Computed values

PW91 gives W3Mo4 in R3m, no. 160 a calculated energy gap of 0.00 eV.
r2SCAN+rVV10 gives Hf2TiCrN4 in P2/m, no. 10 ((100) plane strained biaxially by -1.5%) a calculated energy gap of 0.00 eV.